DFT results

Q: What does r2SCAN give for monoclinic K3SiTe3 (C2/m)?
A: The Debye temperature from elastic wave velocities is 168.7 K.

Q: What does rVV10 give for triclinic C14H12F12I2N2 (P-1) (remark: without LO-TO splitting)?
A: The ω_max(Γ) is 3031 cm⁻¹.

Q: What does PBEsol+D3 give for C4H4O2 (P21) (+1% biaxial strain in the (001) plane)?
A: The calculated minimum direct band gap is 3.612 eV.

Task: estimate the WC result for tetragonal NiPt3 (P4/mmm) (+1.6% uniaxial strain along [001]).
Answer: electronic DOS in a window of about ±0.2 eV centered on the Fermi energy 1.511 states/eV per atom, mean Fermi speed 3.278 10⁵ m/s, spin polarization near the Fermi level -20.82 % and maximum atom-resolved spin moment 0.745 Bohr magnetons